First-principles data

Formula	Space group	Case	Theory	Remark	Result
baddeleyite-type HfO$_{2}$	-	hafnium-site iron, total magnetic moment 6 μB for q = +2 and 5 μB for q = +1	HSE06	the same atoms are lower as another defect; the spin is unsure; such values missed their lab check	effective phonon energy ħΩ in charge state +2, along the +2/+1 configuration coordinate 27 meV; ΔE$_{rel}$ at q = +1, initial geometry q = +2 1.19 eV; Huang–Rhys factor on the q = +1 potential energy surface, starting from the q = +2 structure 33; effective phonon energy ħΩ in charge state +1, along the +2/+1 configuration coordinate 30 meV; full width at half maximum of the emission band at 0 K for electron capture at charge +2 0.49 eV
InGaZnO$_{4}$	P2/m	lithium–hydrogen defect pair (Li$_\text{Zn}$–H$_\text{i}$), cation-ordered structure, total magnetic moment 1 μB for q = +1 and 0 μB for q = 0	HISS	such values missed their lab check	effective phonon energy ħΩ in charge state +1, along the +1/0 configuration coordinate 31 meV; ΔE$_{rel}$ at q = 0, initial geometry q = +1 1.40 eV; Huang–Rhys factor on the q = 0 potential energy surface, starting from the q = +1 structure 36; effective phonon energy ħΩ in charge state 0, along the +1/0 configuration coordinate 35 meV; full width at half maximum of the emission band at 0 K for electron capture at charge +1 0.56 eV